DFT results

Compound & Symmetry & System & Method & Remark & Result & experimental value \\
\hline
LiInO2 & R-3m & - & PBEsol & - & lattice constant a 3.176 Å; lattice constant c 14.96 Å; density 5.865 g/cm³; mean distance to the nearest neighbour 2.206 Å; mean distance from In to its 6 nearest neighbours 2.194 Å & - \\
boron nitride & No. 216 & (110) slab, 6.4 Å thick & PBE & - & calculated band gap 2.21 eV & bulk BN (cubic, F-43m): band gap 6.0 eV (uncertainty 0.5 eV, X-ray emission spectra) \\
In2GaAlAsP3 & Cm & - & PET-OMAD-S (machine-learned potential) & - & bulk modulus 69 GPa & - \\
TiTaAl2 & Pmmm & (110) surface, 6.9 Å film & r2SCAN & - & calculated band gap 0.00 eV & - \\
GeBiSbSe4 & R3m & - & rSCAN & doubtful: it includes the strain energy of another functional's geometry & formation energy -0.27 eV per atom & - \\
CoNiSi$_2$ & No. 4 & (100) slab, 8.8 Å thick & r2SCAN & - & density of states within about 0.2 eV of the Fermi level 0.528 states/eV per atom & - \\
ordered GaP$_{0.4}$Sb$_{0.6}$ & No. 44 & - & PET-MAD-S 1.6 (machine-learned potential) & - & formation energy -0.30 eV per atom & - \\
TiSn$_3$Se$_8$ & No. 164 & $\mathrm{v_{Sn}}^{×}$ defect (site 2 of 2), 36-atom supercell & r2SCAN0 & - & calculated widest gap near the Fermi level 1.283 eV; calculated gap between filled and empty levels 1.283 eV & - \\